Compound; Symmetry; Method; ion-clamped dielectric constant from the r2SCAN meta-GGA
BeAl2S4; Fd-3m, #227; r²SCAN, on the structure from r²SCAN+rVV10; 5.69
lithium boronitride; C2/m, #12; r²SCAN, on the structure from r²SCAN; 3.62
KAg2PS4; I-42m, #121; r²SCAN, on the structure from r²SCAN+rVV10; 5.47
Sr2Hf2Ta2O11; P-1, #2; r²SCAN, on the structure from HSE06; 4.46
NaLa(CO3)2; Pmc21, #26; r²SCAN, on the structure from HSE06; 2.89
AgPbI3; R-3, #148; r²SCAN, on the structure from r²SCAN+rVV10; 5.53
YScS3; Pnma; r²SCAN, on the structure from HSE06; 7.22
KInTe2; I4/mcm, #140; r²SCAN, on the structure from r²SCAN+rVV10; 6.87
BeCN2; Cm, #8; r²SCAN, on the structure from r²SCAN+rVV10; 3.52
MgAl2S4; Fd-3m; r²SCAN, on the structure from HSEsol; 5.09
CuSi2N3; Cmc21, #36; r²SCAN, on the structure from HSE06; 5.27
AgAuPS3; C2, #5; r²SCAN, on the structure from r²SCAN+D4; 7.34
Be2PdS3; P42/mmc, #131; r²SCAN, on the structure from r²SCAN; 7.33
sulvanite-type copper niobium sulfide; -; r²SCAN, on the structure from HSEsol; 6.03
Hg2O; P-1; r²SCAN, on the structure from r²SCAN+rVV10; 9.93